DFT results

tetragonal BaPbAl4S8 (P422, #89) | AM05 | formation energy -1.21 eV per atom
monoclinic Hf2PtSe3Te3 (Cm, #8), freestanding sheet, 1 layer | r2SCAN+D3(BJ) | formation energy -0.86 eV per atom
Ti4RuAlN2 (P-6m2) | r²SCAN | formation energy -1.24 eV per atom
HfZrSeTe3 (Cm), sheet, 1 layer | HSE06+D3(BJ) (remark: doubtful: it includes the strain energy of another functional's geometry) | formation energy -0.94 eV per atom
tetragonal V5Al3 (I-4m2, #119) | optPBE-vdW (remark: doubtful: it includes the strain energy of another functional's geometry) | formation energy -0.16 eV per atom
tetragonal Mg2ScCd (I4/mmm, #139) | GGA-PBEsol | formation energy -0.16 eV per atom
CuAs2Se (P3m1) | r2SCAN+D3(BJ) | formation energy -0.06 eV per atom
monoclinic SnGe5 (P2_1/m, #11) | LDA (remark: doubtful: it includes the strain energy of another functional's geometry) | formation energy 0.03 eV per atom
trigonal InSbSSe2 (P3m1, #156) | r2SCAN+D3(BJ) | formation energy -0.52 eV per atom
Ag3GeTe4 (Pmn21) | SG4 (remark: doubtful: it includes the strain energy of another functional's geometry) | formation energy 0.02 eV per atom
rhombohedral Rb2K2CdP2 (R-3m, #166) | GGA-PBEsol | formation energy -0.32 eV per atom
cubic Hf6Al2N (Fm-3m, #225) | HSE (remark: doubtful: it includes the strain energy of another functional's geometry) | formation energy -0.56 eV per atom
tetragonal ZrRhCuSi2 (I-4m2, #119) | HSE (remark: doubtful: it includes the strain energy of another functional's geometry) | formation energy -0.85 eV per atom
tetragonal ScZrTe (P4/nmm, #129) | LDA (remark: doubtful: it includes the strain energy of another functional's geometry) | formation energy -0.83 eV per atom
orthorhombic Sr2PdCuAs4 (Amm2, #38) | vdW-DF-cx (remark: doubtful: it includes the strain energy of another functional's geometry) | formation energy -0.76 eV per atom
cubic FeCoNi6 (Fm-3m, #225) | r2SCAN+rVV10 | formation energy -0.06 eV per atom
orthorhombic HgZn2Te3 (Imm2, #44) | r²SCAN | formation energy -0.44 eV per atom
hexagonal Sr2Mg6Zn3 (P-62m, #189) | MACE-MPA-0 (machine-learned potential) | formation energy -0.08 eV per atom
Fe2NiAs (I-4) | GGA-PBEsol | formation energy -0.12 eV per atom
orthorhombic Ag2BiInS4 (Pmn2_1, #31) | PET-MAD-S 1.6 (machine-learned potential) | formation energy -0.41 eV per atom
Nb4VRu (P4/mmm) | BLYP (remark: doubtful: it includes the strain energy of another functional's geometry) | formation energy -0.08 eV per atom
TaV2Pt (Ama2) | r²SCAN | formation energy -0.45 eV per atom
Cs3BAs2 (C2/c) | r2SCAN+D3(BJ) (remark: doubtful: it includes the strain energy of another functional's geometry) | formation energy -0.54 eV per atom
monoclinic Be2ZnTe3 (Cc, #9) | r2SCAN+rVV10 | formation energy -0.48 eV per atom